| compound | system | functional | remark | modification-induced vacuum level shift, measured against the potential deep inside the slab [eV] |
|---|---|---|---|---|
| Si(111):H, one H on each top Si atom, after substituting Cl for 2.6 H per nm² | 1.15 nm² supercell | r²SCAN+rVV10 | this method missed its lab check on level shifts | 0.57 |
| fluorine-modified amorphous HfO$_{2}$ (bare starting surface, 0.8 substitutions/nm², each replacing one O with 2 F) | 1.20 nm² supercell | r²SCAN+rVV10 | one patch of a glass that a learned potential made | 0.30 |
| hydroxylated α-Al$_{2}$O$_{3}$(0001) with 15.3 bridging OH/nm², after substitution of 10.2 OH/nm² by Br | 1.37 nm² supercell | rev-vdW-DF2//r²SCAN+rVV10 | a rebuilt layer, which a real surface needn't reach | 3.90 |
| anatase TiO$_{2}$(101) after O-to-Br exchange of 1.7 O atoms/nm² (2 Br per O removed), starting from the clean surface | 1.16 nm² supercell | RPBE//r²SCAN+rVV10 | - | 0.71 |